DFT results

Formula	Case	Method	Z*(Sr), mean [e]	Z*(Hf), mean [e]	Z*(Zr), mean [e]	Z*(W), mean [e]	Z*(O), mean [e]
Pca2₁ Hf$_{0.5}$Zr$_{0.5}$O$_{2}$ with Sr on 3.12% and W on 3.12% of the cation sites	relaxed lattice parameters and positions (zero stress), one Hf$_{15}$Zr$_{15}$SrWO$_{64}$ SQS, no configurational averaging	r2SCAN+rVV10	2.64	5.27	5.33	6.69	-2.63